Computed values

According to r2SCAN+rVV10, Fm-3m Pt(100) on Im-3m Ir3Ge7(100) has a work of separation of 3.78 J/m², a shortest distance across of 2.41 Å and a contact potential of 1.46 eV.